| Formula | Space group | Case | Functional | Result |
|---|---|---|---|---|
| In2Ga2As3Sb | P3m1 | -1% biaxial strain in the (0001) plane | r²SCAN | mean atomic volume 26.8 Å³/atom |
| DyRuSi3 | No. 107 | - | MACE-MPA-0 (machine-learned potential) | mean atomic volume 17.3 Å³/atom |
| TiW2MoSi8 | No. 65 | - | optB86b-vdW | enthalpy of formation -0.39 eV/atom |
| beta-Sn | I41/amd | +0.8% biaxial strain in the (100) plane | OFR2 | electronic density of states near the Fermi level (within about 0.2 eV) 0.463 states/eV per atom; average electron speed at the Fermi level 12.56 10⁵ m/s; elastic strain energy 0.611 meV/atom; average in-plane stress (σxx + σyy)/2 (tensile > 0) 0.642 GPa |
| Ba2TaNbO6 | No. 225 | - | rMS-RPBEl | mean atomic volume 14.0 Å³/atom |
| InAl2N3 | No. 164 | at 9 GPa | LDA | theoretical band gap Eg 2.55 eV |
| Sr2CdO3 | Imm2 | +1.6% biaxial strain in the (001) plane | SevenNet-l3i5 (machine-learned potential) | lowest ω_opt(Γ) (< 0 if imaginary) 87.04 1/cm |
| Al5AsSb4 | R3m | at 1.5 GPa | r²SCAN | lowest ω_opt(Γ) (< 0 if imaginary) 40.33 1/cm |
| Ag4Cu3AuSb4 | No. 121 | - | r²SCAN | crystal density 9.276 g/cm³; avg. NN distance rNN 2.757 Å; unit-cell parameter a 6.028 Å; c lattice constant 12.87 Å; mean separation ⟨d⟩ between copper and its 12 closest neighbors 2.855 Å; mean separation ⟨d⟩ between gold and its 12 closest neighbors 2.897 Å |
| VZn | No. 11 | - | GGA-PBEsol | average Zn-site bond length (12 nearest neighbors) 2.663 Å |
| Ba4AsSe2Br | No. 10 | - | WC | theoretical lowest direct bandgap 0.463 eV |
| NaSbW2O8 | No. 82 | - | HSE06 | theoretical band gap Eg 3.34 eV |